DFT results

Task: estimate the optB86b-vdW result for YC (space group C2/m).
Answer: volume 18 Å³/atom

Q: What does HSE give for TiHfBa2O6 (space group P4mm)?
A: The energy of formation is -3.3 eV/atom.